Calculated properties

Crystal  Space group  Theory  Mean atomic volume [Å³ per atom]
YNbN2I2  C2/m, #12  r2SCAN+D4  25.3